Simulation summary

According to derived from HSE06, and from the study of self-trapping (r2SCAN+rVV10, with the carrier's self-interaction removed), with any spin-orbit correction, rock-salt MgO has a calculated conduction band minimum relative to the small hole polaron level, with any spin-orbit correction to E_g of 5.55 eV.
At the DFT-r2SCAN level, the ordered Mg0.25Zn0.75Se(110) surface [No. 121] shows a surface energy of 0.45 J/m^2.
At the DFT-r2SCAN level, Mg3Ga2S6 [R-3m] shows a net magnetization of 0.00 Bohr magnetons per atom.
At the DFT-r2SCAN level, LiZn2Ga [Pmmn] shows a bulk modulus of 60 GPa.